## FeCo₂Ga₄ (space group I4/mmm), +2.4% biaxial strain in the (001) plane
DFT-PBEsol results
theoretical band gap: 0.00 eV

## Cd₃ZnSe₃Te (space group Pmm2)
vdW-DF results
enthalpy of formation: -0.61 eV per atom

## Zn₂SSe (space group Pm)
DFT-r2SCAN results
volume: 21.1 A^3/atom

## V₃GaC₂ (space group P6₃/mmc)
RPA@r2SCAN results
enthalpy of formation: -0.56 eV per atom